{"compound": "(100) LiYS₂ surface", "space_group": "I4₁/amd, #141", "system": "10.8 Å slab", "method": "EV93", "EA [eV]": 2.60}
{"compound": "MgRhPdGa", "space_group": "F4̄3m, #216", "system": "neutral antisite Ga on the Pd sublattice, calculated in a cell of 32 atoms", "method": "HSE06 hybrid DFT", "density of states within about 0.4 eV of the Fermi energy [states/eV per atom]": 0.355}
{"compound": "RuRh₃", "space_group": "I4/mmm, #139", "method": "HSE06 hybrid DFT", "remark": "doubtful: it includes the strain energy of another functional's geometry", "E_form [eV atom⁻¹]": 0.04}
{"compound": "vacancy-ordered double perovskite Rb2ZrCl6", "space_group": "Fm-3m", "system": "neutral Cl interstitial, 36-atom cell, from the pure elements", "method": "r2SCAN meta-GGA", "defect formation enthalpy ΔH_f [eV]": 1.20}
{"compound": "CdZnGeO₄", "space_group": "I2₁2₁2₁, #24", "system": "Sn-for-Ge substitution, site fraction 1/4", "method": "DFT (PBEsol)", "energy of substitution [eV]": 0.98}
{"compound": "TiGaF6", "space_group": "R-3", "system": "neutral Cu interstitial, 32-atom cell", "method": "r2SCAN meta-GGA", "maximum change in position of a host atom [Å]": 1.044}
{"compound": "ordered Sr₀.₅Ca₀.₅AgO₂", "space_group": "P1̄, #2", "method": "DFT-LDA", "volume [Å³/atom]": 13.6}
{"compound": "SrAl₃Si", "space_group": "I4mm, #107", "system": "Ge-for-Si substitution, site fraction 1/5", "method": "PET-MAD-S 1.6 (machine-learned potential)", "energy of substitution [eV]": -0.23}